rev-vdW-DF2 predicts that the reaction Rh(Cp)* + O* → Rh(cyclo[CCHCHCHCH])* + OH* on Rh(100) has a C-H distance in the transition state (breaking bond) of 1.39 Å, a H-O distance in the transition state (forming bond) of 1.27 Å, a magnitude of the transition state's imaginary frequency (rigid slab) of 1537 cm-1, a net Bader charge on the adsorbate in the transition state of -0.52 e and a zero-point correction to the forward barrier of -0.16 eV.
DFT-r2SCAN predicts that N on the O site next to a Li interstitial defect (N_O–Li_i) in β-Ga2O3 in C2/m (net charge 0, at the O lattice position having 4 Ga atoms 1.87 to 2.07 Å away) (remark: such values missed their lab check) has an initial-state O 1s binding-energy shift from the perfect crystal (one atom 4.1 Å from the defect's centre) of -0.19 eV.
DFT-HSE06 predicts that N_O with added F near the a-SiO2/a-InGaZnO4 interface (6.5 angstroms inside the InGaZnO4 (amorphous) from interface 1) (remark: one site in one model; one charge is only metastable; the glass itself may hold the carrier; includes a wider rearrangement of the stack; an unsure charge correction; this method missed its lab check) has a transition level above valence band of amorphous InGaZnO4 (+3/+2) of 2.66 eV.
r2SCAN on HSE06 geometries predicts that Cr on Ti's site in anatase TiO2 in I41/amd (charge +2, spin 1, about Cs symmetry) (remark: a lower, rearranged state exists; the ground state is unsure) has a net spin on all the Cr atoms of 1.04 electrons, a net spin on all the O atoms of 0.97 electrons and a net spin on all the Ti atoms of -0.01 electrons.
optB88-vdW//rev-vdW-DF2 gives the reaction IrCp(CO)2* → IrCp(CO)* + CO* on Ir(211) precovered with 5.5 H per nm² (periodic surface cell of 1.82 square nanometres) (remark: the same calculation in rev-vdW-DF2 missed its lab check on clean surfaces' barriers; an adsorbate's ring lies on the surface, and has nearly left its metal) an activation barrier from the adsorbed reactant of 0.05 eV.
PBE0-D3(BJ)/SMD//B3LYP-D4 predicts that the water-phase oxidation of Si-H in the SiGe model cluster SiH(GeH3)2-H by H2O2 with the F⁻ anion (stepwise oxidation by 1 molar preassociated etchant with 3 added explicit waters) (remark: this method missed its lab check) has a Gibbs energy barrier at 25 °C (largest rise from the reactants or any minimum reached first) of 113.2 kJ/mol and a log10 of the Eyring rate per bond in s⁻¹ (25 °C, 1 mol/L of preassociated etchant) of -7.0.
r2SCAN molecular dynamics gives a recoiling Hf atom in HfO2 (monoclinic baddeleyite structure, axes a < b < c, β = 99°, bonded to 7 O, 192-atom cell at 0 K, kicked about 3° off [001], 31° from pointing at a bonded neighbour, on a line that passes 1.1 Å from the O atom 1.8 Å ahead, one trajectory after a recoil of 39.1 eV) a kinetic energy of the struck atom (at 8.18 fs) of 35.52 eV, a kinetic energy of the struck atom (at 13.46 fs) of 29.93 eV, a kinetic energy of the struck atom (at 18.91 fs) of 24.96 eV, a kinetic energy of the struck atom (at 27.51 fs) of 20.61 eV, a kinetic energy of the struck atom (at 40.96 fs) of 17.40 eV and a kinetic energy of the struck atom (at 61.93 fs) of 10.67 eV.
r2SCAN + transition-state theory predicts that F at an interstitial site in amorphous In-Ga-Zn oxide (In:Ga:Zn = 1:3:2 at. ratio) (site-averaged) (remark: a learned potential made the glass; not checked against measurements; a lower hop is often missed; one hop doesn't show how mobile it is) has a log10 of the lowest-barrier hop's rate per second (charge -1, F moves to another place, at 100 °C) of -1.6, a log10 of the lowest-barrier hop's rate per second (charge -1, F moves to another place, at 250 °C) of 2.5 and a log10 of the lowest-barrier hop's rate per second (charge -1, F moves to another place, at 400 °C) of 4.8.
HSE06 ΔSCF on r2SCAN+rVV10 geometries predicts that an O atom (bonded to C and Ti) of intact adsorbed Ti(OiPr)4 on bare alpha-Al2O3 (0001) (adsorbate coverage of 0.73 per nm²) (remark: not checked against measurements) has a core-level O 1s binding-energy shift (relative to O bonded to C and Ti in gaseous Ti(OiPr)4) of -0.11 eV.
HSE06 ΔSCF on r2SCAN+rVV10 geometries predicts that a surface O atom (bonded to 3 Zr, and to Hf of the adsorbate; 1.1 Å below the adsorbate-free surface's top heavy atom; one of 2 alike) beside the adsorbed product of the step O-H* + O-Hf(NMe2)3* → (O)2Hf(NMe2)2* + HNMe2 (earlier: Hf(NMe2)4 binds at O-H and loses NMe2 as HNMe2) on hydroxylated m-ZrO2(-111) slab with 4.5 bridge-bonded OH per nm² of surface (adsorbate coverage of 0.75 per nm²) (remark: its lab check passed, but had no case like this; the product may have lower forms) has a core-level O 1s binding energy (from the vacuum level of the adsorbate-free surface, calibrated to one measured line) of 534.26 eV and a core-level O 1s binding-energy shift (relative to the substrate's own line) of -0.37 eV.
B2GP-PLYP-D3(BJ)//ωB97X-D3(BJ) gives the gas-phase dissociative ionization e⁻ + GeMe3(SMe) → GeMe3 + SMe⁺ (rearranged) + 2 e⁻ (remark: not checked against measurements) a thermochemical threshold energy at 0 K of 11.30 eV.
r2SCAN molecular dynamics predicts that the recoil ejection of SiBr from the surface of (100) face of silicon, 2×1 reconstructed and covered with one hydrogen per dimer atom, after 5.1 hydrogen atoms per square nanometer are swapped for bromine (one run with SiBr recoiling as a unit at an initial 17.54 eV along the outward normal, bound to the surface by 3 Si–Si bonds, its Si starting 2.08 Å below the uppermost atom, 1.18 nm² supercell at 0 K) has a force pulling the SiBr back (at 9.35 fs) of 3.37 eV/Å, a force pulling the SiBr back (at 19.14 fs) of 4.64 eV/Å, a force pulling the SiBr back (at 29.24 fs) of 4.11 eV/Å, a force pulling the SiBr back (at 39.75 fs) of 2.17 eV/Å, a force pulling the SiBr back (at 52.6 fs) of 1.73 eV/Å and a force pulling the SiBr back (at 64.23 fs) of 1.64 eV/Å.
PBE0-D3(BJ)//ωB97X-D3(BJ) predicts that NiPr2⁻ formation from AsH2(NiPr2) by gas-phase DEA with loss of neutral AsH2 (remark: not checked against measurements) has a thermochemical threshold energy at 0 K of 1.45 eV.
r2SCAN ΔSCF predicts that an O atom (neighbours Zn at 1.93 Å (which has 4 O), Zn at 2.04 Å (4 O), In at 2.21 Å (5 O), In at 2.47 Å (6 O); 2.46 Å from the defect) at an O vacancy (charge 0; the missing O was bonded to 2 In and 2 Zn; nearest metals Zn at 1.7 Å, In at 1.8 Å, In at 2.1 Å, Zn at 2.3 Å and Zn at 3.0 Å) in amorphous In-Zn mixed oxide with a molar In-to-Zn ratio of 1:1 (remark: not checked against measurements; a learned potential made the glass) has a core-level O 1s binding-energy shift (relative to its element's mean in the defect-free film) of 0.13 eV.
HSE06 on r2SCAN geometries gives interstitial Al in amorphous MgAl2O4 (charge state 0, averaged over cells) (remark: not checked against measurements; a learned potential made the glass; a lower path may be missing) a barrier to migrate 10 Å from its lowest site of 1.96 eV.
HSE06-D3(BJ)//r2SCAN+rVV10 with a ωB97M-V cluster correction predicts that the etch step (*O)3SiCl + H2O(g) → (*O)2SiCl(OH) + *OH (H2O breaking the Si-O back bond) on α-cristobalite SiO2(101) surface with 4.9 single silanols/nm² (lateral cell size: 1.63 nm²) (remark: not checked against measurements) has an adsorption energy before reaction (negative if bound) of -0.73 eV.
DFT-r2SCAN predicts that an O atom (bonded to 4 In; 3.70 Å from the defect) at interstitial H (charge -1; as a hydroxyl; nearest metals In at 2.7 Å, Zn at 2.7 Å, Ga at 2.8 Å, Zn at 2.8 Å and Zn at 3.3 Å) in amorphous In-Ga-Zn oxide (In:Ga:Zn = 5:1:6) (remark: not checked against measurements; a learned potential made the glass; it may ionize in a larger cell; metals trap two of the electrons, and in HSE06 such forms are almost never as stable as charge +1; without the cell's charged background, about 0.2 eV higher per unit of positive charge; with the core hole its sign may differ) has an initial-state O 1s binding-energy shift (relative to its element's mean in the defect-free film) of 0.39 eV and an initial-state O 1s binding-energy shift (relative to the same atom without the defect) of 0.23 eV.
r2SCAN+rVV10 on rescaled rev-vdW-DF2 geometries gives Ir substituting for one Al atom at a depth of 4.2 Å in Al/Ru-terminated RuAl(110) (remark: the same calculation in rev-vdW-DF2 missed its lab check on pure metals; the slab may have a lower magnetic state) a substitution energy (Ir taken from solid Ir, Al returned to solid Al) of 2.25 eV.
r2SCAN ΔSCF predicts that K on Ga's site in wurtzite GaN in P63mc (charge -2, atom: N with 3 Ga at 1.85 to 1.86 Å and 1 K at 2.41 Å, 2.4 Å from the defect) (remark: such values missed their lab check) has a core-level N 1s binding-energy shift (relative to the perfect crystal) of -2.08 eV, an initial-state part of the N 1s shift (relative to the perfect crystal) of -2.20 eV and a final-state (screening) part of the N 1s shift (relative to the perfect crystal) of 0.12 eV.
PBE0-D3(BJ) on r2SCAN+rVV10 geometries gives one He atom in amorphous GeSe2 (at one cell's lowest site, centred 3.54 Å from the nearest atom of the undisturbed glass, closest contact He to Se 3.54 Å) (remark: not checked against measurements; a learned potential made the glass) a solution energy (from the free gas, negative if bound) of -0.04 eV.
DFT-PBEsol predicts that a N interstitial defect next to a monovacancy (N_i–V_Al) in Al in Fm-3m (remark: not checked against measurements) has a formation energy relative to that of N's most stable site of 1.05 eV.
r2SCAN ΔSCF gives a metal with a share of the trapped electrons at interstitial H (charge -1; with two electrons trapped on metals) in amorphous InGaZnO4 (cooled at 3 K/ps) (remark: not checked against measurements; a learned potential made the glass; some sites may ionize in a larger cell; most sites include a lasting rearrangement of the glass; most sites are probably less stable than at charge +1) a scatter (1σ) of the core-level Ga 2p binding-energy shift (over 11 sites where that is Ga) of 0.28 eV and a scatter (1σ) of the core-level Zn 2p binding-energy shift (over 6 sites where that is Zn) of 0.14 eV.
DFT-HSE06 predicts that Sr on the Hf site next to the O vacancy (SrHf–VO) in ordered Hf0.5Zr0.5O2 in Pc (polar orthorhombic phase, Hf and Zr in alternate (001) planes, charge -1, spin 1/2, on the O site with 2 Hf and 1 Zr at a mean 2.11 Å, about C1 symmetry, nucleus: O with 2 Hf at 2.03 to 2.23 Å and 1 Zr at 2.15 Å, 4.03 Å from the atom with the most spin) has an isotropic ¹⁷O hyperfine coupling a of -7.58 MHz, an axial ¹⁷O hyperfine coupling b (A∥ = a + 2b) of -1.93 MHz, a quadrupole coupling eQVzz/h of ¹⁷O of 1.63 MHz, a field-gradient asymmetry η of 0.53, a net spin on the atom (in its Voronoi cell) of 0.035 electrons and a net s spin on the atom (in its PAW sphere) of 0.001 electrons.
ωB97M-V/SMD//B3LYP-D4 predicts that the aqueous cleavage of the B-O bond of B(OH)2-OSi(OH)3 (a cluster model of borosilicate glass) by water (2 further explicit waters, in pure water, associative path) (remark: this method missed its lab check) has a Gibbs energy of the reactant complex relative to the separated reactants (25 °C) of 11.5 kJ/mol, a Gibbs energy of the first transition state relative to the separated reactants (B-O forms, 25 °C) of 41.0 kJ/mol, a Gibbs energy of the first intermediate relative to the separated reactants (adduct, 25 °C) of 40.1 kJ/mol, a Gibbs energy of the second transition state relative to the separated reactants (3 H transfers, 25 °C) of 72.2 kJ/mol, a Gibbs energy of the second intermediate relative to the separated reactants (adduct, 25 °C) of 59.4 kJ/mol and a Gibbs energy of the third intermediate relative to the separated reactants (adduct, 25 °C) of 72.2 kJ/mol.